Q: What does rVV10 give for C8H8BrNO2 [#4] (remark: without LO-TO splitting)?
A: The highest zone-center phonon frequency is 3495 cm⁻¹.

Task: estimate the PET-OMat-S (machine-learned potential) result for In2Ni3As [R-3m] (remark: without LO-TO splitting).
Answer: highest zone-center phonon frequency 288 cm⁻¹

Task: estimate the DFT-PBEsol result for Ge2 Mn1 V1 Zr2 [#115] (remark: doubtful; without LO-TO splitting).
Answer: highest zone-center phonon frequency 324 cm⁻¹

Q: What does r²SCAN+D3(BJ) give for C4H7I2NS2 [#9] (at 10 GPa) (remark: without LO-TO splitting)?
A: The highest zone-center phonon frequency is 3287 cm⁻¹.